Simulation summary

transition-state theory on optB88-vdW//r²SCAN+rVV10 gives the reaction [C2H2N3]* + Ru(EtCp)2 → EtCp* + [C2H2N3]Ru(EtCp) (Ru(EtCp)2 = bis(ethylcyclopentadienyl)ruthenium) at a full inhibitor layer of 1,2,4-triazole (bound by triazole + OH* → C2H2N3* + H2O; 3.4 per nm²) on a-SiO2 with an OH site density of 4.1 sites/nm² (supercell area 1.45 nm², p_gas = 10 Pa) (remark: not checked against measurements; a higher saddle may lie on the way; from a constrained structure, not a true saddle; one patch of a glass that a learned potential made; the by-product is still bonded; the slab has a lower form; with estimated vibrations) a log10 of the net rate per site in s⁻¹, ignoring competing reactions (150 °C) of -28.7, a log10 of the net rate per site in s⁻¹, ignoring competing reactions (250 °C) of -23.9 and a log10 of the net rate per site in s⁻¹, ignoring competing reactions (350 °C) of -20.5.
rev-vdW-DF2//r²SCAN+rVV10 predicts that the reaction Mo(cht)(CO)3 → Mo(cht)(CO)2* + CO* (Mo(cht)(CO)3 = tricarbonyl(cycloheptatriene)molybdenum) on bare C54-phase TiSi2(001) (slab cell with a surface area of 1.57 nm²) (remark: r2SCAN+rVV10 missed its lab check on barriers; a lower, reacted state exists; a structure isn't fully relaxed; includes a rearrangement of the surface; its electronic state is in doubt; other bonds change too; the adsorbed molecule has a nearly broken bond; the slab has a lower form) has an activation barrier (from the adsorbed state) of 0.27 eV.
r2SCAN predicts that F trapped at a vacancy in Rh (Fm-3m) (F next to 9 Rh, including the vacancy's formation, F taken from HF with release of H2) (remark: not checked against measurements) has a solution energy (without zero-point energy) of 3.74 eV and a solution energy (with zero-point energy) of 3.65 eV.
B2GP-PLYP-D3(BJ)//ωB97X-D3(BJ) predicts that gaseous RuMe(CO)2 (name: dicarbonyl(methyl)ruthenium) (remark: not checked against measurements) has a vertical ionization energy of 8.88 eV, an adiabatic ionization energy of 7.16 eV, a vertical electron affinity of 2.12 eV, an adiabatic electron affinity of 2.41 eV and an anion vertical detachment energy of 2.61 eV.
ωB97M-V/SMD//B3LYP-D4 gives OH⁻ attack on the germanium model cluster GeH(GeH3)(OH)-H in water with cleavage of the Ge–H bond (3 additional explicit water molecules, 1 M etchant, associative pathway, not the lowest path found) (remark: this method missed its lab check; ωB97M-V's barriers for Ge and SiGe are far above those from measured etch rates) a Gibbs energy barrier at 25 °C (largest rise from the reactants or any minimum reached first) of 113.2 kJ/mol.
LAK + defect scattering theory gives the Pt_{Si} defect in hexagonal tantalum disilicide (P6_222, no. 180) (remark: not checked against measurements) a residual resistivity in the dilute limit (averaged over directions) of 60.4 μΩ cm per at.%.
r²SCAN+rVV10 predicts that a surface Mo atom (bonded to O and 10 Mo, and to N of the adsorbate; 0.9 Å below the adsorbate-free surface's top heavy atom; one of 2 alike) beside the adsorbed product of the step Ti(NMe2)4 → Ti(NMe2)3* + NMe2* on Mo(110) with half a monolayer of O adsorbed at three-fold hollows in a (2×1) pattern (coverage = 0.89/nm2) (remark: the product may have lower forms) has a bond length Mo-O of 2.17 Å, a shortest bond length Mo-Mo of 2.57 Å, a longest bond length Mo-Mo of 3.35 Å and a bond length Mo-N (to the adsorbate) of 2.35 Å.
LAK on r²SCAN geometries predicts that an O atom (neighbours Ga at 1.80 Å (which has 4 O), In at 2.05 Å (5 O), In at 2.21 Å (5 O); 3.08 Å from the defect) at interstitial H (charge -1; as H on metal; nearest metals In at 1.8 Å, In at 2.8 Å, Zn at 3.1 Å, Ga at 3.1 Å and Zn at 3.3 Å) in a-InGaZnO4 (cooling rate 270 K/ps) (remark: such values missed their lab check; a learned potential made the glass; usually not the lowest form at this charge) has a quadrupole coupling C_Q of ¹⁷O of 4.99 MHz and a field-gradient asymmetry η of 0.54.
PBE0-D3(BJ) predicts that gaseous SiH2I2 has a dipole moment of 0.81 D, a HOMO energy of -7.76 eV, a computed HOMO-LUMO gap of 6.26 eV, a zero-point energy of 49.0 kJ/mol, a standard entropy at 298 K of 326 J/(mol K) and a harmonic wavenumber of the strongest infrared band of 789 cm-1.
LAK + Landauer transport predicts that hcp Ru(0001) capped with CsCl-type NiAl(110) (lowest layer listed first, 13 and 7 surface cells matched, strain within 1.1%, close-packed rows parallel) (remark: the same calculation in r2SCAN missed its lab check on sharp joins of pure metals; an idealized interface) has a specific resistance of 1.30 fΩ m², a mean electron reflection probability (incident from the lower Ru) of 71.7 %, a mean electron reflection probability (incident from the upper NiAl) of 53.0 % and a Landauer conductance per area of 0.4811 ×10¹⁵ S/m².
scalar-relativistic r²SCAN gives the K–Sn pair (neutral atoms, isolated) (most stable electronic state found) an energy of the next electron configuration found above the lowest (1.1 Å apart) of 0.91 eV, an energy of the next electron configuration found above the lowest (1.4 Å apart) of 0.98 eV, an energy of the next electron configuration found above the lowest (1.5 Å apart) of 0.92 eV, an energy of the next electron configuration found above the lowest (1.6 Å apart) of 0.86 eV, an energy of the next electron configuration found above the lowest (1.8 Å apart) of 0.69 eV and an energy of the next electron configuration found above the lowest (2 Å apart) of 0.33 eV.
transition-state theory on rev-vdW-DF2//r²SCAN+rVV10 gives the reaction Mo(CO)6 → Mo(CO)5* + CO at a full inhibitor layer of hexafluoroacetylacetone (enol) (bound by Hhfac + NH2* → C5HO2F6* + NH3; 1.7 per nm²) on a-Si3N4 with 4.3 NH2/nm² and 4.3 NH/nm² (supercell area 1.16 nm², p_gas = 10 Pa) (remark: not checked against measurements; its edge-sharing tetrahedra may be unusually reactive; one patch of a glass that a learned potential made; the slab has a lower form; with estimated vibrations) a log10 of the rate constant of the reaction from the adsorbed state in s⁻¹ (250 °C) of -8.9.
ωB97M-V//ωB97X-D3(BJ) gives gaseous Ta(O)Me (name: methyloxotantalum) (remark: spin-contaminated) a Ta 6s share of the orbital emptied by vertical ionization of 46 %, a Ta 5d share of the orbital emptied by vertical ionization of 45 %, a share of the orbital emptied by vertical ionization that lies outside the free atoms' occupied shells of 6 % and a root-mean-square radius of the orbital emptied by vertical ionization of 1.6 Å.
ωB97M-V without VV10//ωB97X-D3(BJ) predicts that gaseous RuH2(CO)3 (name: tricarbonyldihydridoruthenium) (remark: not checked against measurements) has a mean static electronic polarizability of 12.5 Å³.
vdW-DF2 predicts that CO2 on TiN(111) covered by a full layer of O at the positions the next N atoms would take (adsorbed without dissociation, 1.08/nm²) (remark: not checked against measurements; an idealized termination) has an adsorption energy (negative if bound) of -0.21 eV.
HSE06 gives the Gd_{Si} defect in 3C-silicon carbide (remark: not checked against measurements) a zero phonon line (electron capture at charge 0) of 1.22 eV, a relaxation energy (electron capture at charge 0) of 0.58 eV, a mean phonon energy (electron capture at charge 0) of 74 meV, a lower bound on the Huang Rhys factor (electron capture at charge 0) of 7.8, a classical barrier to nonradiative capture (electron capture at charge 0) of 0.18 eV and an emission peak if radiative (electron capture at charge 0) of 0.65 eV.